Calculated properties

the gas-phase dissociative ionization e⁻ + SbI → Sb⁺ + I + 2 e⁻ was studied in ωB97M-V//ωB97X-D3(BJ) (remark: not checked against measurements; an atom's spin-orbit lowering may be too small), where its thermochemical threshold Eth(0 K) equals 10.59 eV.
The reaction Zn(CH3)2(g) → ZnCH3* + CH3* (dissociative adsorption) at the two atoms of one dimer (bare As and bare As) on bare c(4×4)β-reconstructed GaAs(001) surface (middle dimer of the dimer group, 1.28 nm² slab cell) was studied in rev-vdW-DF2//r²SCAN+rVV10 (remark: not checked against measurements), where its binding energy before reaction (negative if bound) equals -0.39 eV.
HF adsorbed on monolayer WS2 (freestanding) (molecular adsorbate, areal density 0.72 nm⁻²) was studied in r²SCAN+rVV10, where its shortest F-H···S hydrogen bond length, from adsorbate H to acceptor S equals 2.33 Å and its maximum change in F–H bond length upon adsorption equals 0.008 Å.
an intermediate of the gas-phase ligand exchange Rh(CH2CHCHCH2)Cp + AlCl3 → Rh(CH2CHCHCH2)Cl + AlCpCl2 (singlet, with both the old and the new bonds) was studied in ωB97M-V//ωB97X-D3(BJ) (remark: not checked against measurements), where its H(298 K) − ΣH(free reactants, 298 K) equals -30.7 kJ/mol.
rutile NbO2 (r²SCAN geometry) was studied in HSE06 + Boltzmann transport with a constant relaxation time (remark: the same calculation in r2SCAN missed its lab check on Hall coefficients for a constant mean free path; the lattice has imaginary phonons at 295 K in one or more functionals; so anisotropic that a polycrystal's value can lie far from the mean), where its normal Hall coefficient at 295 K (low field along a, negative for n-type conduction) equals -1.80 ×10⁻¹⁰ m³/C, its low-field ordinary Hall coeff. (295 K, B ∥ c, n-type negative) equals -11.1 ×10⁻¹⁰ m³/C and its 295 K ordinary Hall coeff. (low field, avg. over directions, − for electrons, + for holes) equals -4.89 ×10⁻¹⁰ m³/C.
Within RPBE + transition-state theory with r²SCAN vibrations, Si_ad on Si-terminated LaSi2(112) (ThSi2 type) (most stable termination, unreconstructed) (remark: the same calculation in r2SCAN missed its lab check on pure metals' adatoms; a lower path may exist; this ideal face wouldn't be stable in equilibrium) is found to have a log10 of the single-defect diffusivity in the [-110] direction in cm² s⁻¹ at 300 °C of -13.1.
Within ωB97M-V//ωB97X-D3(BJ), the gas-phase dissociative ionization e⁻ + SnEt4 → SnEt3 + C2H5⁺ + 2 e⁻ (remark: not checked against measurements) is found to have a thermochemical threshold Eth(0 K) of 10.76 eV.
adsorbed ClF3 on β-Si3N4(0001) terminated with 6.0 F plus 6.0 NH per nm² (molecular adsorbate, areal density 0.67 nm⁻²) was studied in r²SCAN+rVV10, where its E_def(surface) equals 0.03 eV, its E_def(adsorbate) equals 0.02 eV, its interaction energy of the deformed adsorbate and surface equals -0.46 eV, its dispersion component of the adsorption energy from the nonlocal correlation functional equals -0.18 eV, its adsorption ΔZPE equals 0.02 eV and its highest harmonic wavenumber of the adsorbate equals 746 cm⁻¹.
Within r²SCAN+rVV10//rev-vdW-DF2, SiCH3 adsorbed on Si-terminated hexagonal MoSi2(10-11) (remark: the same calculation in rev-vdW-DF2 missed its lab check) is found to have a formation energy E_f with respect to gaseous CH4, SiH4 and H2 of -0.76 eV.
Within transition-state theory on rev-vdW-DF2//r²SCAN+rVV10, the reaction HfCp(NMe2)3 → C11H22HfN3* + H* (by C-H scission; HfCp(NMe2)3 = (cyclopentadienyl)tris(dimethylamido)hafnium) at a full inhibitor layer of 1,2,4-triazole (bound by triazole → C2H3N3*; 3.8 per nm²), less one molecule per cell, on Ru (0001), bare (surface cell area 1.57 nm², p = 10 Pa) (remark: not checked against measurements; assumes that the H is carried off; with estimated vibrations) is found to have a log10 of the net rate per site in s⁻¹ at 150 °C, ignoring competing reactions of -3.9, a log10 of the net rate per site in s⁻¹ at 250 °C, ignoring competing reactions of -4.5 and a log10 of the net rate per site in s⁻¹ at 350 °C, ignoring competing reactions of -4.8.
Within r²SCAN-D4//PBE0-D3(BJ), the gas-phase reaction Rh(allyl)(C2H4)2 + NH3 → Rh(NH2)(C2H4)2 + propene (remark: not checked against measurements) is found to have an enthalpy of reaction at 298 K of 102.2 kJ/mol.
HfI4 adsorbed on TiN(111) with O occupying all sites of the next N layer (molecular adsorbate, areal density 1.08 nm⁻²) was studied in r²SCAN+rVV10 (remark: not checked against measurements; an idealized termination; at best metastable, as a reacted form is lower in r2SCAN+rVV10; a bond of the surface opens), where its E_slab+ads − E_slab − E_ads,free equals -0.66 eV.